Simulation summary

| compound | space group | functional | remark | result | experiment |
|---|---|---|---|---|---|
| fergusonite cerium niobate | - | r²SCAN+U | - | maximum phonon frequency 817 cm⁻¹; highest zone-centre LO frequency 814 cm⁻¹; ⟨ω_ph⟩ 340 cm⁻¹; Θ_D from the first moment of the phonon DOS 652 K; largest phonon DOS gap 75 cm⁻¹; ZPE 63.3 meV atom⁻¹ | - |
| Zr6O | P-31m, no. 162 | r2SCAN meta-GGA | - | maximum phonon frequency 406 cm⁻¹; ⟨ω_ph⟩ 184 cm⁻¹; Θ_D from the first moment of the phonon DOS 353 K; largest phonon DOS gap 150 cm⁻¹; ZPE 34.2 meV atom⁻¹; constant-volume specific heat capacity at 298 K 0.287 J g⁻¹ K⁻¹ | - |
| MgO (magnesium oxide) | Ibam, no. 72 | r2SCAN meta-GGA | - | maximum phonon frequency 727 cm⁻¹; highest zone-centre LO frequency 727 cm⁻¹; ⟨ω_ph⟩ 406 cm⁻¹; Θ_D from the first moment of the phonon DOS 779 K; largest phonon DOS gap 0 cm⁻¹; ZPE 75.5 meV atom⁻¹ | MgO (Fm-3m): Debye temperature 945 K (300 K, from elastic constants); MgO (phase not stated): zone-centre LO phonon 725 cm⁻¹ (85 K, from zero of dielectric function, infrared reflectivity fit) |
| Cs2Ni3Se4 | Fmmm, no. 69 | r²SCAN+rVV10 | - | maximum phonon frequency 303 cm⁻¹; ⟨ω_ph⟩ 149 cm⁻¹; Θ_D from the first moment of the phonon DOS 287 K; largest phonon DOS gap 27 cm⁻¹; ZPE 27.8 meV atom⁻¹; constant-volume specific heat capacity at 298 K 0.280 J g⁻¹ K⁻¹ | - |
| LaIrO4 | P21/c, no. 14 | r2SCAN meta-GGA | has imaginary modes; may be too low, without LO-TO splitting | maximum phonon frequency 692 cm⁻¹ | - |
| GaNbO4 (gallium niobate) | C2/m, no. 12 | r2SCAN meta-GGA | - | maximum phonon frequency 1018 cm⁻¹; highest zone-centre LO frequency 1018 cm⁻¹; ⟨ω_ph⟩ 387 cm⁻¹; Θ_D from the first moment of the phonon DOS 743 K; largest phonon DOS gap 0 cm⁻¹; ZPE 72.0 meV atom⁻¹ | - |
| TiCl3 (titanium trichloride) | C2/c, no. 15 | r²SCAN+U+rVV10 | - | maximum phonon frequency 408 cm⁻¹; ⟨ω_ph⟩ 198 cm⁻¹; Θ_D from the first moment of the phonon DOS 379 K; largest phonon DOS gap 18 cm⁻¹; ZPE 36.8 meV atom⁻¹; constant-volume specific heat capacity at 298 K 0.591 J g⁻¹ K⁻¹ | - |
| BaAs2O6 | C2/c | r2SCAN meta-GGA | - | maximum phonon frequency 959 cm⁻¹; highest zone-centre LO frequency 956 cm⁻¹; ⟨ω_ph⟩ 398 cm⁻¹; Θ_D from the first moment of the phonon DOS 764 K; largest phonon DOS gap 99 cm⁻¹; ZPE 74.0 meV atom⁻¹ | - |